Simulation summary

r²SCAN+rVV10 run on Ga5As4 (gallium arsenide) (#119) finished: average volume per atom = 22.7 Å³/atom
r²SCANh run on Cs4Cd6S9 (cesium cadmium sulfide) (#1) finished: total magnetic moment per atom = 0.00 Bohr magnetons per atom
a search for hops corrected in HSE06 (with a learned potential, which alone relaxed some or all structures) run on Ca3Dy2Ge3O12 (Ia-3d), ion: H, by: interstitial, directions: 3 finished: 3D migration barrier of interstitial H (HSE06) = 0.84 eV
HSE06 run on VO(AsO4)·3H2O (#81) finished: computed direct gap E_g^dir = 3.98 eV, computed energy gap including spin-orbit interaction = 3.86 eV
r²SCAN+rVV10 run on Mg3CrN4 (magnesium chromium nitride) (#121) finished: average volume per atom = 11.9 Å³/atom
r2SCAN run on GdPaO4 (I41/amd) finished: mass density = 9.52 g/cc, formation energy with respect to competing phases = -171 meV/atom, cohesive energy (E_coh) = 7.59 eV per atom
r2SCAN run on Sc-W-Ru compound ScWRu2 (#225), (111) facet finished: surface formation energy = 2.20 J m-2
HSE06 run on La18InSn4VO36 (P3) finished: computed band gap E_g = 1.37 eV
r2SCAN run on cotunnite-type calcium fluoride finished: ΔH_f = -4.21 eV per atom; vs observed: CaF2 (fluorite, Fm-3m): formation enthalpy = -1219.6 kJ/mol (298.15 K)
r2SCAN run on SrCrO3 (P4/mmm) finished: average volume per atom = 11.1 Å³/atom
HSE06 run on CeZnMoO6 (cerium zinc molybdenum oxide) (#18) finished: total magnetic moment per atom = 0.00 Bohr magnetons per atom
the study of adsorption in HSE06+D4 (starting from r²SCAN's structures) run on Rb2NiAs2 (rubidium nickel arsenide) (#63), (010) facet, slab: large finished: E_ads of CO (HSE06+D4) = -0.52 eV
r2SCAN run on Hf5In2B8 (hafnium indium boride) (#12) finished: mass density = 10.83 g/cc, formation energy with respect to competing phases = 40 meV/atom, cohesive energy (E_coh) = 6.61 eV per atom, density of states at the Fermi level = 0.21 per eV per atom
r²SCAN+rVV10 run on Mn2AlN3 (manganese aluminum nitride) (#164) finished: mass density = 5.55 g/cc, formation energy with respect to competing phases = 118 meV/atom, cohesive energy (E_coh) = 5.06 eV per atom, density of states at the Fermi level = 0.15 per eV per atom
r2SCAN run on Cd4Al6O13 (cadmium aluminum oxide) (#45) finished: mass density = 5.60 g/cc, formation energy with respect to competing phases = 132 meV/atom, cohesive energy (E_coh) = 5.19 eV per atom
r2SCAN run on Mn2Co2CuSb2 (manganese cobalt copper antimonide) (#115) finished: average volume per atom = 15.7 Å³/atom